crystal, system, theory, remark, maximum atomic displacement Δr_max within the membrane [Å], total spin magnetic moment [μB]
"single N₂ molecule on suspended graphene with one H-terminated nanopore (one six-atom ring missing, one H on each of 6 rim atoms)", at the vdW adsorption minimum, r2SCAN+rVV10, -, 0.16, 0.00
"one H2O molecule on free-standing monolayer 1H-WSe2 with two Se vacancies, one in each face and as close as they can be", dissociated and chemisorbed, r2SCAN+rVV10, "one such state, which may not be the lowest", 0.24, 0.00